Hf3MoSi4 (Pm) | PBE | mean bond length between the Hf site and its 7 nearest neighbours 2.732 Å
ZrHfO4 (P2_1) | r2SCAN | mean bond length between the Hf site and its 7 nearest neighbours 2.140 Å